First-principles data

Within DD-PBE0 on HSE06 geometries, a Sn_C-Be_C pair in carbon (C) (space group Fd-3m, #227) (charge +1, spin 1/2, about Cs symmetry, nucleus: C with 3 C at 1.52 to 1.56 Å, 1 Be at 1.70 Å and 1 Sn at 2.25 Å, 3.11 Å from the atom with the most spin, mean of 2 alike) is found to have a ¹³C Fermi contact term a of 21.0 MHz, a dipolar ¹³C hyperfine coupling constant T (A∥ = a_iso + 2T) of 9.65 MHz and a N↑ − N↓ in the atom's Voronoi cell of 0.074 electrons.
Within HSE06, a Cl_C-Al_Si pair in 4H-carborundum (space group P6₃mc, #186) (4H polytype, charge -1, spin 1/2, on the hexagonal site of C and the quasi-cubic site of Si, about C1 symmetry, nucleus: C with 4 Si at 1.84 to 1.90 Å, 1.84 Å from the atom with the most spin) is found to have a ¹³C Fermi contact term a of 33.5 MHz, a dipolar ¹³C hyperfine coupling constant T (A∥ = a_iso + 2T) of 1.87 MHz, a N↑ − N↓ in the atom's Voronoi cell of 0.031 electrons, an integrated s spin density inside the atomic PAW sphere of 0.004 electrons and a net p-electron spin within the atom's projector augmented-wave sphere of 0.005 electrons.